{"formula": "Nb7Mo", "sg": "P4/mmm", "case": "(110) biaxial strain, ε = -0.75%", "xc": "DFT-PBEsol", "near-Fermi-level density of states (DOS, window half-width ≈ 0.2 eV) [states/eV per atom]": 1.231, "elastic strain energy [meV per atom]": 1.213, "avg. in-plane stress (+ = tension) [GPa]": -1.370}
{"formula": "Fe2TeSeS2", "sg": "Pm", "case": "+1% biaxial strain in the (100) plane", "xc": "DFT-r2SCAN", "near-Fermi-level density of states (DOS, window half-width ≈ 0.2 eV) [states/eV per atom]": 0.097, "elastic strain energy [meV per atom]": 2.510, "avg. in-plane stress (+ = tension) [GPa]": 2.595}
{"formula": "Fe4Ti3Si", "sg": "Im-3m", "case": "at 10 GPa", "xc": "rSCAN", "near-Fermi-level density of states (DOS, window half-width ≈ 0.2 eV) [states/eV per atom]": 0.112}
{"formula": "Zr2CoSi2", "sg": "C2/m", "case": "-0.75% axial strain in the [001] direction", "xc": "DFT-r2SCAN", "near-Fermi-level density of states (DOS, window half-width ≈ 0.2 eV) [states/eV per atom]": 0.667, "elastic strain energy [meV per atom]": 0.735, "axial stress under uniaxial loading (tensile positive) [GPa]": -1.943}